With PBEsol, we obtain for Cd2Pb2SnS5 (R3m) (on the lattice of Mg2Pb2SnS5) a theoretical electronic band gap of 0.4 eV. With PBEsol, we obtain for Ta4C2PS (P-6m2) a theoretical electronic band gap of 0.0 eV. Calculations on CaIrNiP2 (I-4m2) with OFR2 yield a theoretical electronic band gap of 0.0 eV. Calculations on Al2PAs (P3m1) (+3% uniaxial strain along [0001], other dimensions held) with HSE06 yield a theoretical electronic band gap of 2.3 eV. Calculations on SrAl4S7 (C2/c) with DD-RSH-CAM yield a theoretical electronic band gap of 4.8 eV. Calculations on LaTiTaO6 (P-31c) (+0.5% biaxial strain in the (0001) plane) with HSE06 yield a theoretical electronic band gap of 5.2 eV. With HSE06, we obtain for YMoN3 (Ama2) a theoretical electronic band gap of 2.0 eV. With rev-vdW-DF2, we obtain for Fe2Ta2Te5Se (Pm) a theoretical electronic band gap of 0.0 eV.